First-principles data

When the point defect Va(Ta)^{0} in beta-Ta2N is calculated with r²SCAN, the neutral vacancy formation energy E_f for the lowest-electronegativity element is 2.59 eV and the vacancy-induced Δμ_tot is 0.00 μB.